Task: estimate the r2SCAN meta-GGA result for monoclinic Hf8C3N4 (space group C2/m, No. 12).
Answer: density 13.22 g/cm³, energy above competing phases 24 meV/atom, cohesive energy 7.75 eV/atom and states at Fermi level 0.18 per eV per atom

Task: estimate the r2SCAN meta-GGA result for monoclinic Fe2Al3 (space group C2/m, No. 12).
Answer: shear modulus 71 GPa and Young's modulus 181 GPa

Q: What does r2SCAN meta-GGA give for a (10-1)-oriented double perovskite Sr2InTaO6 surface?
A: The surface energy is 1.4 J/m².

Q: What does G0W0 from r2SCAN give for orthorhombic carborundum (space group Pbam, No. 55) (against: water)?
A: The calculated band gap by G0W0 is 3.59 eV.
When SiC (4H, P63mc) is measured, the band gap is 3.23 eV (approximate).

Q: What does r2SCAN meta-GGA give for orthorhombic TaW2Ga2B4 (space group Immm, No. 71)?
A: The shear modulus is 171 GPa and the Young's modulus is 423 GPa.

Task: estimate the the study of a defect (r2SCAN+rVV10, against HSE06's band edges, with one trapped carrier's self-interaction removed) result for Li on Zn's site in Zn6As3Br2Cl (space group I212121).
Answer: dopant's formation energy in mid-gap 1.38 eV

Task: estimate the r2SCAN meta-GGA result for a (10-10)-oriented rhombohedral LuTa3Re3Os surface (space group R-3m, No. 166).
Answer: work function 4.2 eV

Q: What does HSE06+D3 give for rhombohedral InSCl (space group R3m, No. 160)?
A: The energy of formation is -1.0 eV per atom.